Crystal & Space group & System & Functional & Remark & Result \\
\hline
Ba-Hg-Sn compound BaHgSn & P6₃/mmc & electrons as charge carriers & r2SCAN with spin–orbit coupling & The undoped crystal's own electrons and holes change the coefficient by 10 μV/K or more up to 10²⁰ per cm³ at 300 K, up to 10²⁰ at 600 K and up to 10²¹ at 900 K, and the second set's often at heavier doping and lower temperature too. Those values hang on the overlap, and on giving electrons and holes the same relaxation time. r2SCAN can close a real gap. HSE06 gives these bands no gap & S (900 K, doping 1e+18 cm⁻³) -37 uV/K; S (900 K, doping 1e+19 cm⁻³) -39 uV/K; S (900 K, doping 1e+20 cm⁻³) -57 uV/K; S (900 K, doping 1e+21 cm⁻³) -111 uV/K \\
CrSnAsO6 & P42nm & at 600 K & r2SCAN+U & - & heat-carrier mean free path (median) 42 nm; median speed of heat-carrying phonons 4.2 km/s; median lifetime of heat-carrying phonons 8.6 ps \\
Bi₂SmO₄Cl & P4/mmm & - & r²SCAN & - & frequency of the highest polar LO mode 534 cm⁻¹ \\
Cd₄ZnO₅ (cadmium zinc oxide) & R3m & - & r2SCAN with spin–orbit coupling & The undoped crystal's own electrons and holes change the coefficient by 10 μV/K or more up to 10¹⁹ per cm³ at 300 K, up to 10²⁰ at 600 K and up to 10²⁰ at 900 K, and the second set's often at heavier doping and lower temperature too. Those values, of which some even have their sign reversed, hang on the gap, and on giving electrons and holes the same relaxation time. r2SCAN usually makes a gap too narrow. HSE06 gives these bands a gap of 1.08 eV & undoped electrical conductivity over relaxation time along the a axis at 300 K 0.20 ×10¹⁸ per Ω m s; undoped electrical conductivity over relaxation time along the a axis at 600 K 1.2 ×10¹⁸ per Ω m s; undoped electrical conductivity over relaxation time along the a axis at 900 K 2.7 ×10¹⁸ per Ω m s; intrinsic σ/τ along c at 300 K 0.18 ×10¹⁸ per Ω m s; intrinsic σ/τ along c at 600 K 1.1 ×10¹⁸ per Ω m s; intrinsic σ/τ along c at 900 K 2.7 ×10¹⁸ per Ω m s \\
Ca3MgFe2(CO3)6 & P-1 & - & r2SCAN+U & - & energy above hull (E_hull) 1 meV per atom; ρ_calc 3.14 g cm⁻³ \\
Ca2MnTiO6 & P21/c & at 600 K & r2SCAN+U & - & lattice thermal conductivity along the a axis within a single 100 nm grain 3.4 W/(m K); lattice thermal conductivity κL of an individual 100 nm crystallite along the b axis 3.4 W/(m K); intragrain lattice thermal conductivity along c for a grain size of 100 nm 3.5 W/(m K) \\
SbOF₃ & P1̄ & - & r2SCAN and r2SCAN+rVV10 & - & optical dielectric constant 2.30; ε0 − ε∞ 3.24; optical refractive index 1.52; birefringence 0.106; optical reflectivity at photon energies below Eg 0.042; electronic polarizability 5.52 Å³ per formula unit \\
Sr₇H₁₂Br₂ & P6̄ & 300 K & r²SCAN & - & phonon frequency at which cumulative κ_lat reaches 50% of the total 57 cm⁻¹; phonon frequency at which cumulative κ_lat reaches 90% of the total 111 cm⁻¹ \\